Simulation summary

At the DFT (r2SCAN) level, N on an O site at the (101) twin boundary of monoclinic HfO2 (substituting on the most open O site, charge -1, one solute atom per 0.82 nm²) (remark: not checked against measurements; no finite-size charge correction) shows an E_seg vs. substitutional solute in bulk HfO2 (E_seg < 0: segregation favored) of 0.19 eV.